First-principles data

SrCa2CuF8 [P-1], neutral Cu interstitial, 36-atom cell
functional: DD-r2SCANH
calculated gap between filled and empty levels: 3.844 eV
net spin moment of the cell: 2 μB
largest spin moment on one atom: 0.902 μB

CaCrF₅ [C2/c, No. 15], Br incorporated on the F sublattice (BrF) (site 2 of 3), 1/20 substitution
functional: PBEsol0
calculated widest gap near the Fermi level: 5.101 eV
calculated gap between filled and empty levels: 5.101 eV
net spin moment of the cell: 12 μB
largest spin moment on one atom: 2.555 μB

Al₂SiSe [I4̄2d, No. 122]
functional: DFT-HSE06
volume: 23.4 Å³/atom

BaIr [R3̄m, No. 166], (112̄0)-oriented surface, thickness t = 6.5 Å
functional: DFT-r2SCAN
calculated band gap: 0.00 eV

W₂Al₅ [P4/mbm, No. 127], (1 0 0)-oriented surface, thickness t = 18.2 Å
functional: PET-OMat-S (machine-learned potential)
surface energy: 1.92 J/m2

HfGeTe [P4/nmm, No. 129], (1 0 0)-oriented surface, thickness t = 3.8 Å
functional: rev-vdW-DF2
remark: doubtful
work function: 4.45 eV

ZnGa₂S₂Te₂ [P1, No. 1], neutral S-site vacancy (VS) (site 2 of 2), 35-atom simulation cell, with respect to the elemental phases
functional: DFT (LDA)
remark: doubtful: it includes the strain energy of another functional's geometry
formation energy: 2.95 eV

KVCl₆ [F4̄3m, No. 216], W incorporated on the vanadium sublattice (W_V), 1/4 substitution
functional: r2SCAN+rVV10
calculated gap between filled and empty levels: 0.000 eV

Ba₂MgAl₂As₄ [P1̄, No. 2], Na incorporated on the Mg sublattice (NaMg), 1/4 substitution
functional: DFT-HSE06
calculated widest gap near the Fermi level: 0.595 eV
calculated gap between filled and empty levels: 0.000 eV

Bi₄V₂O₁₁ [P1̄, No. 2], W incorporated on the vanadium sublattice (W_V), 1/4 substitution
functional: DFT-r2SCAN
lattice constant a: 5.674 Å
lattice constant b: 5.640 Å
lattice constant c: 8.317 Å
mean distance from the doped site to its 4 nearest neighbours: 1.793 Å
change in volume per atom: 1.305 %

MgY₃Pd₂CuAl₂ [Amm2, No. 38], neutral Mg-on-Al antisite (MgAl), 36-atom simulation cell, with respect to the elemental phases
functional: DFT-r2SCAN
formation energy: 0.74 eV

TaNbMoP₃ [Amm2, No. 38], neutral Mo-on-Ta antisite (MoTa), 30-site supercell
functional: DFT-PBEsol
density of states within about 0.4 eV of the Fermi level: 0.345 states/eV per atom

Rh5Ge7 [I4mm], Pb substituting for Ge (site 1 of 3), 1 in 21
functional: DFT-HSE06
density of states within about 0.4 eV of the Fermi level: 0.309 states/eV per atom

Ca₂Ga₂O₅ [Ima2, No. 46], Br incorporated on the O sublattice (BrO) (6-fold site), 1/20 substitution
functional: DFT-HSE06
calculated widest gap near the Fermi level: 3.357 eV
calculated gap between filled and empty levels: 0.000 eV

Si₅C₇ [Pmm2, No. 25]
functional: HSEsol
density of states within about 0.4 eV of the Fermi level: 0.097 states/eV per atom

Y₂NiAs₂ [P6₃/mmc, No. 194], (112̄0)-oriented surface, thickness t = 6.1 Å
functional: DFT-PBEsol
electron affinity: 3.82 eV

SrZnGa2Sn [Imm2], (100) surface, 4.5 Å film
functional: r2SCAN+SOC
work function: 3.87 eV

rutile CrO2 [P42/mnm], (100) surface, 8.8 Å film
functional: vdW-DF-cx
density of states within about 0.2 eV of the Fermi level: 0.370 states/eV per atom
spin polarisation near the Fermi level: 99.89 %
largest spin moment on one atom: 2.167 μB

HfTi₂V₂N₅ [I4/mmm, No. 139], (0 0 1)-oriented surface, thickness t = 10.6 Å
functional: DFT-HSE06
remark: doubtful: it includes the strain energy of another functional's geometry
surface energy: 1.17 J/m2

ZrSn₂Se₆, neutral Zr-on-Sn antisite (ZrSn) in a sheet, 36-atom simulation cell, with respect to the elemental phases
functional: r2SCAN+SOC
remark: doubtful: it includes the strain energy of another functional's geometry
formation energy: -3.66 eV

Zr₄Ta₂C₅ [C2/m, No. 12], (1 1 0)-oriented surface, thickness t = 9.3 Å
functional: r2SCAN+D3(BJ)-ATM
work function: 2.70 eV

Zr₄GaCo [I422, No. 97]
functional: DFT-PBEsol
volume: 18.5 Å³/atom

InSb₃S₆ [P2₁/m, No. 11], free-standing 2D crystal, 2 layers thick
functional: HSE06+D3(BJ)
remark: doubtful: the cells may differ in a second way, such as a distortion that only some of them made, so their differences needn't come from the stated change
calculated smallest direct gap: 1.733 eV

TaMoS₂Se₂, free-standing 2D crystal
functional: r2SCAN+SOC
density of states within about 0.4 eV of the Fermi level: 0.460 states/eV per atom